Simulation summary

the reaction Co(Me-amd)2* → Co(CH3NC(CH3)NCH2)(Me-amd)* + H* on Co/Si-terminated CoSi(100) precovered with 6.4 Cl per nm², 1.56 nm² cell, Me-amd: N,N'-dimethylacetamidinate by rev-vdW-DF2 (remark: this method missed its lab check on clean surfaces' barriers; the barrier may be far too high, as the path may not begin at the reactant's lowest pose; the surface itself rearranges; the layer rearranges into a higher form than its reference, and a lower one may exist; the barrier may be too low, as DFT didn't follow the whole path) -> activation barrier from the adsorbed reactant 0.93 eV, energy of the transition state relative to the gas-phase reactant -1.91 eV
bare, unpassivated (111) Cu$_2$O, N atom (bonded to 2 C and Hf) of intact adsorbed HfCp(NMe2)3, coverage 0.81 per nm² by HSE06 ΔSCF on r²SCAN+rVV10 geometries (remark: not checked against measurements; another termination may be more stable; the surface is metastable, as it has a lower form; partly dissociated, with a bond stretched by over 18%) -> core-level N 1s binding-energy shift (relative to N bonded to 2 C and Hf in gaseous HfCp(NMe2)3, a mean over 3 such atoms) 0.11 eV
amorphous Si3N4 with 4.3 F and 4.3 NH per nm², etch step (*N)2SiF2 + H(g) → (*N)SiF2• + *NH (H• breaking the Si-N back bond, from the N side; once the site has reacted with 1 HF), at a site with one Si that starts bonded to F at 1.58, F at 1.58, N at 1.72 and N at 1.74 Å, whose 1.74 Å bond breaks, 1.16 nm² cell by rev-vdW-DF2//r²SCAN+rVV10 (remark: r2SCAN+rVV10 missed its lab check on barriers; a lower path may exist; its edge-sharing tetrahedra may be unusually reactive; one patch of a glass that a learned potential made; one site of one small amorphous model; semilocal DFT tends to lower or remove radicals' barriers; the surface is metastable, as it has a lower form) -> activation barrier (from the adsorbed state) 1.03 eV, transition-state energy (relative to the separated reactants) 0.90 eV, reverse barrier 1.41 eV, overall barrier (largest rise from any state to a later one) 1.03 eV
SiH$_3$CH$_3$ adsorbed on Br-precovered (7.9 nm⁻²) Si-terminated TaSi$_2$(10-12), 1.53 nm² cell by r²SCAN+rVV10//rev-vdW-DF2 (remark: the layer has a lower arrangement that the search missed; may include a further rebuilding of the surface; a rough estimate, and no saddle; the path's top lies elsewhere) -> energy to press the molecule through the layer, relative to the gas 0.97 eV
the transition state of the gas-phase protolysis Ga(C2H5)3 + HBr → Ga(C2H5)2Br + C2H6, singlet path by ωB97X-D3(BJ) -> Ga-C distance (breaking bond) 2.08 Å, Ga-C Mayer bond order (breaking bond) 0.76, H-Br distance (breaking bond) 1.57 Å, H-Br Mayer bond order (breaking bond) 0.65, Ga-Br distance (forming bond) 2.76 Å, Ga-Br Mayer bond order (forming bond) 0.31
bare wurtzite ZnO(10-10), ordered monolayer of the carboxylic acid C13H23F3O2 (R-COOH → RCOO* + H*, R = 12,12,12-trifluorododecyl, H* on a surface anion), 2.98 molecules per nm², 1 per cell by rev-vdW-DF2 (remark: this kind of calculation missed its lab check; such tilts were far too large) -> tilt of the tails from the surface normal 55 degrees
non-crystalline In-Ga oxide of metal composition In:Ga = 1:1, H atom (of a hydroxyl; nearest O at 0.977 and 2.13 Å; its O has Ga at 2.06 Å (which has 5 O), In at 2.24 Å (4 O), In at 2.30 Å (5 O)) at interstitial H (charge -1; as a hydroxyl; nearest metals Ga at 2.6 Å, In at 2.7 Å, In at 2.9 Å, In at 2.9 Å and Ga at 2.9 Å) by HSE06 on r²SCAN geometries (remark: such values missed their lab check, which had only other elements; a learned potential made the glass; metals trap two of the electrons, and in HSE06 such forms are almost never as stable as charge +1) -> quadrupole coupling C_Q of ²H 0.263 MHz, field-gradient asymmetry η 0.03
hafnon (HfSiO$_4$), B$_\text{Si}$-Si$_\text{Hf}$ pair, charge 0, spin 1/2, about C1 symmetry, nucleus: O with 1 Si at 1.68 Å and 1 Hf at 2.49 Å, with the most spin by DFT-HSE06 (remark: a lower, rearranged state exists) -> principal ¹⁷O hyperfine value (smallest in size) 54.3 MHz, principal ¹⁷O hyperfine value (middle in size) 57.1 MHz, principal ¹⁷O hyperfine value (largest in size) -289 MHz, core-polarization part of the isotropic ¹⁷O hyperfine coupling 98.0 MHz
amorphous In-Zn oxide (In:Zn = 1:2), Zn atom (neighbours O at 1.97, 2.00 and 2.04 Å; H at 1.67 Å; nearest metal Zn at 2.79 Å; 1.67 Å from the defect) at an O vacancy holding one H (charge +1; as H on metal; the missing O was bonded to 4 Zn; nearest metals Zn at 1.9 Å, Zn at 1.9 Å, Zn at 2.4 Å, Zn at 3.1 Å and Zn at 3.2 Å) by LAK on r²SCAN geometries (remark: such values missed their lab check; a learned potential made the glass) -> quadrupole coupling C_Q of ⁶⁷Zn 15.3 MHz, field-gradient asymmetry η 0.37
c-In$_2$O$_3$, point defect Sc$_\text{In}$, C2-symmetric In site, charge +2 by DFT-r2SCAN -> displacement of Sc from the lattice site 0.22 Å
dissociation of adsorbed Si$_2$H$_6$ into SiH$_3$SiH$_2$* and H* on the Ni/Si-terminated (111) surface of NiSi at a Cp precoverage of 1.9 nm⁻², 1.54 nm² cell by harmonic transition-state theory on RPBE//rev-vdW-DF2 (remark: getting through the layer probably has a higher barrier; the reactant is unbound in this method, so this means little) -> log10 of the forward rate constant in s⁻¹ (200 °C) 9.8, log10 of the forward rate constant in s⁻¹ (300 °C) 10.1, log10 of the forward rate constant in s⁻¹ (400 °C) 10.2
interstitial H near the interfaces of HfO$_2$ on an interfacial SiO$_2$ layer on Si(001), 0.5 Å into the amorphous SiO2 from interface 4, the lower (001) face of Si against SiO2, bonded to 1 O at charge +1, bonded to 1 Si at charge -1 by HISS (remark: one site in one model; one charge is only metastable; its rebonding leaves an atom further out short of a bond; its depth differs with its charge; the same calculation in HSE06 missed its lab check) -> transition level above valence band of Si (+1/0) 1.43 eV, transition level above valence band of Si (0/-1) -0.07 eV
a-InGaZnO (In:Ga:Zn = 3:2:1), Zn atom (bonded to 5 O; 3.76 Å from the defect) at an O vacancy holding one H (charge +1; as H on metal; the missing O was bonded to 1 In, 1 Ga and 2 Zn; nearest metals Ga at 1.9 Å, Zn at 2.3 Å, In at 2.5 Å, Zn at 2.6 Å and Ga at 3.2 Å) by LAK on r²SCAN geometries (remark: such values missed their lab check; a learned potential made the glass; includes a lasting rearrangement of the glass) -> quadrupole coupling C_Q of ⁶⁷Zn -8.2 MHz
α-cristobalite SiO$_2$(101) slab bearing 4.9 single silanols (≡Si-OH) per square nanometer of surface, band of the torsion of NH2 bonded to Mo (mixed with the skeletal bend at Mo bonded to two Cl, N and two O; wag of NH2 bonded to Mo; one mode per cell) at the reacting site after the step O-MoOCl3* + NH3 → O-MoOCl2(NH2)* + HCl (earlier: MoOCl4 binds at O-H and loses Cl as HCl), 1.6 nm² cell by r²SCAN+rVV10 (remark: such values missed their lab check in r2SCAN+rVV10; the product may have lower forms; less sure, as it couples to atoms that were held) -> harmonic wavenumber 436 cm-1
cubic CoSi$_2$ (Fm-3m, no. 225), F bound to the Si vacancy, F next to 1 Si and 2 Co, including the vacancy's formation, F taken from HF with release of H2, removed Si referred to the pure element by r²SCAN+rVV10 on rescaled r²SCAN geometries (remark: not checked against measurements) -> solution energy (without zero-point energy) 3.32 eV, solution energy (with zero-point energy from r2SCAN) 3.27 eV
gaseous Ru(CO)2(tBu-dad)⁻, doublet, anion of: dicarbonyl(1,4-di-tert-butyl-1,4-diazabutadiene)ruthenium by ωB97X-D3(BJ) -> zero-point energy 8.364 eV
wurtzite GaN (P63mc), Ca on Ga's site next to P on N's site, in its lowest form at each charge by DFT-HSE06 (remark: not checked against measurements) -> change in formation energy at a hydrostatic volume change of -1.5% (charge 0) 459 meV, change in formation energy at a hydrostatic volume change of +1.5% (charge 0) -450 meV, change in formation energy at +2% biaxial strain in the (001) plane (charge 0) -1246 meV, change in formation energy at +1% strain under uniaxial stress along [100] in the most favourable orientation (charge 0) -220 meV
amorphous ZrO$_2$ sandwiched between TiN(001) electrodes with 5.2 additional O atoms/nm², Ti atom (bonded to 5 N at 2.03 to 2.16 Å and 1 O at 2.19 Å; bonded to the added O; 2.1 Å into the electrode from the electrode's outer plane) at O on N's site (4.3 Å into the electrode from the electrode's outer plane) in a stack by PBEsol ΔSCF on r²SCAN geometries (remark: atoms' shifts narrowly missed their lab check; one small model of the interface) -> core-level Ti 2p3/2 binding energy (from the Fermi level, calibrated to one measured line) 455.80 eV, core-level Ti 2p binding-energy shift (relative to the mean line inside the electrode without the defect) 0.27 eV, initial-state part of the Ti 2p shift (relative to the mean line inside the electrode without the defect) 0.41 eV, final-state (screening) part of the Ti 2p shift (relative to the mean line inside the electrode without the defect) -0.14 eV
the aqueous cleavage of the Si-N bond of Si(NH2)3-NH2 (a cluster model of silicon nitride) by water, 2 further explicit waters, in pure water, associative path by LC-ωPBE-D3(BJ)/SMD//B3LYP-D4 (remark: this method missed its lab check; the change with temperature is unreliable; ωB97M-V's Si-N barriers are far below those from measured etch rates) -> log10 of the Eyring rate per bond in s⁻¹ (80 °C, in pure water) -0.3, log10 of the Eyring rate per bond in s⁻¹ (160 °C, in pure water) 0.6
cubic BN, migration of the P interstitial, path: the lowest for long-range travel, charge +1 by DFT-PBEsol (remark: a rival form or path lies close; not checked against measurements) -> lowest principal value of the saddle's elastic dipole less the ground state's orientation average (positive if it expands the crystal) -16.1 eV, middle principal value of the saddle's elastic dipole less the ground state's orientation average (positive if it expands the crystal) 5.3 eV, highest principal value of the saddle's elastic dipole less the ground state's orientation average (positive if it expands the crystal) 19.9 eV
rutile TiO$_2$ (P4$_2$/mnm, no. 136), point defect Rh$_\text{Ti}$, net spin 3 μB at charge +2 and 2 μB at charge +1 by DD-r²SCAN (remark: depends on the cell's size; from an extrapolated curve; such barriers missed their lab check, and real ones can be far lower) -> classical capture barrier from the configuration-coordinate curves (electron capture at charge +2) 2.02 eV, Marcus capture barrier (electron capture at charge +2) 1.26 eV
Si dangling bond (backed by three C) with added NH2 near the interface of nitrided SiO2 on the polar faces of 4H-SiC, 0.7 Å into the 4H-SiC from interface 1, the Si face, (0001), of 4H-SiC against nitrided SiO2 by TASK (remark: one site in one model; a metastable level in HSE06; a lower structure may be missing; the passivant also bonds to other atoms; its rebonding leaves an atom further out short of a bond; its depth differs with its charge; the same calculation in HSE06 missed its lab check) -> transition level above valence band of 4H-SiC (+2/+1) 1.35 eV
the second transition state in the aqueous cleavage of the Si-O bond of SiH(GeH3)2-OH (a cluster model of SiGe) by OH⁻, 3 further explicit waters, etchant at 1 mol/L, associative path; at this point: Si-O breaks and H transfer by B3LYP-D4/C-PCM -> Si-O distance (bond to the leaving group) 2.576 Å, magnitude of the imaginary frequency 71 cm-1
O vacancy with 2 N in place of 2 O beside it near the interface of amorphous SiO$_2$ on amorphous InGaZnO$_4$, 6.4 Å into the amorphous InGaZnO4 from interface 1 by HISS (remark: one site in one model; shallow levels aren't counted; the defect moves or rebonds away from this site; a nearby site is lower; a lower state of another sort isn't counted; includes a wider rearrangement of the stack; a more oxidized form may be more stable) -> stable charge with the Fermi level at the VBM of amorphous InGaZnO4 6 e, stable charge with the Fermi level at the CBM of amorphous InGaZnO4 0.00 e
a-InGaZnO (In:Ga:Zn = 1:3:6), Zn atom (bonded to 4 O; 4.00 Å from the defect) at an O vacancy (charge +2; the missing O was bonded to 1 Ga and 2 Zn; nearest metals Zn at 1.8 Å, Ga at 2.4 Å, Zn at 2.5 Å, Zn at 2.7 Å and Ga at 2.8 Å) by LAK on r²SCAN geometries (remark: such values missed their lab check; a learned potential made the glass; includes a lasting rearrangement of the glass) -> quadrupole coupling C_Q of ⁶⁷Zn -23.8 MHz
Si$_2$N$_2$O, primary O recoil, sinoite structure, axes c < b < a, bonded to 2 Si, 200-atom cell at 0 K, kicked about 3° off the line of one of its bonds, towards that neighbour, 3° from pointing at a bonded neighbour, 84° from the c axis, on a line that passes 0.1 Å from the Si atom 1.6 Å ahead by r²SCAN molecular dynamics -> farthest excursion of the struck atom (after a recoil of 11.9 eV) 0.71 Å, farthest excursion of the struck atom (after a recoil of 14.3 eV) 0.84 Å, farthest excursion of the struck atom (after a recoil of 17.2 eV) 0.96 Å, farthest excursion of the struck atom (after a recoil of 20.6 eV) 1.07 Å, farthest excursion of the struck atom (after a recoil of 24.8 eV) 1.25 Å, farthest excursion of the struck atom (after a recoil of 29.7 eV) 1.64 Å
amorphous In-Ga oxide (In:Ga = 1:2), Ga atom (bonded to 4 O; 3.82 Å from the defect) at an O vacancy holding one H (charge -1; as H on metal; the missing O was bonded to 1 In and 2 Ga; nearest metals Ga at 1.6 Å, In at 1.7 Å, Ga at 2.1 Å, Ga at 3.2 Å and Ga at 3.8 Å) by DFT-r2SCAN (remark: not checked against measurements; a learned potential made the glass; metals trap two of the electrons, and in HSE06 such forms are almost never as stable as charge +1; without the cell's charged background, about 0.2 eV higher per unit of positive charge; with the core hole its sign may differ) -> initial-state Ga 1s binding-energy shift (relative to its element's mean in the defect-free film) 0.32 eV, initial-state Ga 1s binding-energy shift (relative to the same atom without the defect) -0.03 eV
zinc-blende ZnSe (F-43m), Li on Zn's site next to interstitial H, charge 0 by DFT-r2SCAN (remark: such values missed their lab check, which had only other elements) -> initial-state Se 3d binding-energy shift from the perfect crystal (mean over 3 atoms 2.5 Å from the defect's centre) -0.45 eV, initial-state Se 3d binding-energy shift from the perfect crystal (one atom 2.7 Å from the defect's centre) 0.85 eV, initial-state Zn 2p binding-energy shift from the perfect crystal (mean over 2 atoms 4.0 Å from the defect's centre) -0.08 eV, initial-state Zn 2p binding-energy shift from the perfect crystal (mean over 3 atoms 4.1 Å from the defect's centre, the lower in value of 2 sorts there) -0.06 eV, initial-state Zn 2p binding-energy shift from the perfect crystal (mean over 3 atoms 4.1 Å from the defect's centre, the higher in value of 2 sorts there) 0.18 eV, initial-state Se 3d binding-energy shift from the perfect crystal (mean over 3 atoms 4.7 Å from the defect's centre) -0.04 eV
2H polytype of WSe$_2$ (P63/mmc) with titanium replacing 12.5% of the tungsten (2.0×10²¹ dopant atoms per cm³), bulk layered crystal, periodic array of neutral dopants, at the undoped r2SCAN+rVV10 lattice, no spin-orbit coupling by LAK on r²SCAN+rVV10 geometries (remark: not checked against measurements; its carriers are neither clearly free nor bound; the valence band edge is ill-defined) -> shift on doping of the lowest level into which the valence band edge splits -0.659 eV, spectral weight of the lowest level into which the valence band edge splits 15 %, shift on doping of the second-lowest level into which the valence band edge splits 0.381 eV, spectral weight of the second-lowest level into which the valence band edge splits 83 %
ordered Hf$_{0.5}$Zr$_{0.5}$O$_2$ (Pc, no. 7), Sr$_\text{Hf}$-V$_\text{O}$ pair, an ordered alloy, in its lowest form at each charge by DD-r²SCAN (remark: not checked against measurements) -> relaxation volume (charge -1, Fermi level at the valence band top) 9.7 Å³, relaxation volume (charge -1, Fermi level at the conduction band bottom) 7.6 Å³
Si (Fd-3m), interstitial Hf at the 90° Shockley partial, Burgers vector 1/6⟨112⟩, line along ⟨110⟩, glide plane (111), core structure: glide set, with the single-period reconstruction, one defect per 15.4 Å of line by HSE06 on r²SCAN geometries (remark: not checked against measurements) -> most stable charge state (at the core, Fermi level at mid-gap) 1 e, most stable charge state (in the bulk, Fermi level at mid-gap) 1 e, transition level above the bulk valence band (+2/+1, at the core) 0.37 eV, transition level above the bulk valence band (+1/0, at the core) 0.59 eV, transition level above the bulk valence band (+3/+2, in the bulk) 0.07 eV, transition level above the bulk valence band (+2/+1, in the bulk) 0.25 eV
the reaction Ir(CH2CHCH2)(CO)3* → Ir(CH2CCH2)(CO)3* + H* on Ir(111) precovered with 5.6 NH per nm², 1.61 nm² cell by harmonic transition-state theory on optB88-vdW//rev-vdW-DF2 (remark: the same calculation in rev-vdW-DF2 missed its lab check on clean surfaces' barriers; the layer has a lower arrangement that the search missed; the layer rearranges into a higher form than its reference, and a lower one may exist; the search may have missed a lower arrangement of the layer; may be too fast, as any rise to the separated fragments isn't counted) -> log10 of the reaction probability per collision from the gas (300 °C, if the layer doesn't block it) 0.0